Computed values

MnNiZn2 in I4/mmm by r²SCAN+SOC → orbital moments (spins along c, Mn) 0.015 μB, orbital moments (spins along c, Ni) 0.018 μB, orbital moments (spins along a, Mn) 0.011 μB
monoclinic HgIr2O6 in C2/m by r²SCAN+SOC → orbital moments (spins along [0.63 0 1], Ir) 0.053 μB